compound; symmetry; functional; remark; ΔEf [eV atom⁻¹]
SnNF; F-43m; GGA-PBEsol; -; -0.81
HfNb3Si4; Pm; LAK; doubtful: it includes the strain energy of another functional's geometry; -0.59